At the PBEsol + harmonic transition-state theory on rescaled r2SCAN geometries and vibrations level, F migration by the interstitial mechanism in W2C [P-31m] (in the fastest direction, within the (001) plane) (remark: not checked against measurements; most of the impurity would be trapped at vacancies, so a measured diffusivity would be lower; reaching this path from the most stable site may cost more) shows a log₁₀ D (D in m²/s) at 100 °C of -20.7, a log₁₀ D (D in m²/s) at 400 °C of -14.4, a log₁₀ D (D in m²/s) at 800 °C of -11.5, an effective activation energy of diffusivity, −kB d(ln D)/d(1/T), at 400 °C of 1.04 eV and a base-10 logarithm of the Arrhenius prefactor for diffusion in m²/s at 400 °C of -6.6. At the PBEsol + harmonic transition-state theory on rescaled r2SCAN geometries and vibrations level, N interstitial migration in TiB2 [P6/mmm] (slowest axis, ∥ (001) plane) (remark: not checked against measurements; one hop wasn't confirmed by a DFT saddle, so a barrier may be higher; most of the impurity would be trapped at vacancies, so a measured diffusivity would be lower; reaching this path from the most stable site may cost more) shows a log₁₀ D (D in m²/s) at 100 °C of -14.1, a log₁₀ D (D in m²/s) at 400 °C of -10.8, a log₁₀ D (D in m²/s) at 800 °C of -9.6, an effective activation energy of diffusivity, −kB d(ln D)/d(1/T), at 400 °C of 0.43 eV and a base-10 logarithm of the Arrhenius prefactor for diffusion in m²/s at 400 °C of -7.5. At the PBEsol + harmonic transition-state theory on rescaled r2SCAN geometries and vibrations level, F migration by the interstitial mechanism in Ta2AlC [P63/mmc] (in the slowest direction, along [001]) (remark: not checked against measurements; one saddle of the network is mostly a move of host atoms, with an assumed prefactor) shows a log₁₀ D (D in m²/s) at 100 °C of -115.1, a log₁₀ D (D in m²/s) at 400 °C of -66.3, a log₁₀ D (D in m²/s) at 800 °C of -43.7, an effective activation energy of diffusivity, −kB d(ln D)/d(1/T), at 400 °C of 8.11 eV and a base-10 logarithm of the Arrhenius prefactor for diffusion in m²/s at 400 °C of -5.6. According to RPBE + harmonic transition-state theory on rescaled r2SCAN geometries and vibrations, Br interstitial migration in MoN [Pnma] (in its stable configuration Br displaces N and occupies its site, along [010], where diffusion is fastest) (remark: not checked against measurements; the small cell strains the interstitial, raising its energy; the small cell strains the saddle, raising its energy; the barrier along one axis is at rougher settings; one hop wasn't confirmed by a DFT saddle, so a barrier may be higher; a lower path may have been missed; most of the impurity would be trapped at vacancies, so a measured diffusivity would be lower) has a log₁₀ D (D in m²/s) at 100 °C of -67.6, a log₁₀ D (D in m²/s) at 400 °C of -40.6, a log₁₀ D (D in m²/s) at 800 °C of -28.1, an effective activation energy of diffusivity, −kB d(ln D)/d(1/T), at 400 °C of 4.48 eV and a base-10 logarithm of the Arrhenius prefactor for diffusion in m²/s at 400 °C of -7.1. According to r2SCAN + harmonic transition-state theory, Cl migration by the interstitial mechanism in Ta2C [P-3m1] (at rest Cl takes a site of C and pushes that atom out, in the slowest direction, along [001]) (remark: not checked against measurements; the lowest interstitial has a host atom off its site, which may take a high barrier to reach; in the undisturbed crystal it would dissolve less, bind to vacancies more strongly and perhaps move faster; one saddle of the network is mostly a move of host atoms, with an assumed prefactor; one hop wasn't confirmed by a DFT saddle, so a barrier may be higher; most of the impurity would be trapped at vacancies, so a measured diffusivity would be lower; reaching this path from the most stable site may cost more) has a log₁₀ D (D in m²/s) at 100 °C of -56.8, a log₁₀ D (D in m²/s) at 400 °C of -34.6, a log₁₀ D (D in m²/s) at 800 °C of -24.3, an effective activation energy of diffusivity, −kB d(ln D)/d(1/T), at 400 °C of 3.69 eV and a base-10 logarithm of the Arrhenius prefactor for diffusion in m²/s at 400 °C of -7.0. According to PBEsol + harmonic transition-state theory on rescaled r2SCAN geometries and vibrations, Ar interstitial migration in TaN [P-62m] (via kick-out of N by Ar, along the fastest diffusion direction, [001]) (remark: not checked against measurements; the small cell strains the interstitial, raising its energy; the small cell strains the saddle, raising its energy; one saddle of the network is mostly a move of host atoms, with an assumed prefactor; a lower path may have been missed; most of the impurity would be trapped at vacancies, so a measured diffusivity would be lower) has a log₁₀ D (D in m²/s) at 100 °C of -48.2, a log₁₀ D (D in m²/s) at 400 °C of -29.2, a log₁₀ D (D in m²/s) at 800 °C of -20.4, an effective activation energy of diffusivity, −kB d(ln D)/d(1/T), at 400 °C of 3.17 eV and a base-10 logarithm of the Arrhenius prefactor for diffusion in m²/s at 400 °C of -5.5. According to r2SCAN+rVV10 + harmonic transition-state theory on rescaled r2SCAN geometries and vibrations, He interstitial migration in Pd2Si [P-62m] (easiest diffusion direction, lying in (001)) (remark: not checked against measurements) has a log₁₀ D (D in m²/s) at 100 °C of -29.3, a log₁₀ D (D in m²/s) at 400 °C of -19.0, a log₁₀ D (D in m²/s) at 800 °C of -14.3, an effective activation energy of diffusivity, −kB d(ln D)/d(1/T), at 400 °C of 1.71 eV and a base-10 logarithm of the Arrhenius prefactor for diffusion in m²/s at 400 °C of -6.3. At the PBEsol + harmonic transition-state theory on rescaled r2SCAN geometries and vibrations level, S interstitial migration in MoSi2 [I4/mmm] (direction of minimum diffusion coefficient: [001]) (remark: not checked against measurements; most of the impurity would be trapped at vacancies, so a measured diffusivity would be lower) shows a log₁₀ D (D in m²/s) at 100 °C of -22.8, a log₁₀ D (D in m²/s) at 400 °C of -15.6, a log₁₀ D (D in m²/s) at 800 °C of -12.3, an effective activation energy of diffusivity, −kB d(ln D)/d(1/T), at 400 °C of 1.19 eV and a base-10 logarithm of the Arrhenius prefactor for diffusion in m²/s at 400 °C of -6.7.